Calculations on Nd2InNO3 (#107) with mTASK yield a largest on-site spin moment of 2.979 μB. Calculations on RbFeI3 (P63/mmc) (spins up-up-down-down) with HSE12s yield a largest on-site spin moment of 3.640 μB. With DFT-HSE06, we obtain for FeCr2Te4 (#12) a largest on-site spin moment of 3.337 μB. Calculations on MnNiTe (#160) with OFR2 yield a largest on-site spin moment of 3.972 μB.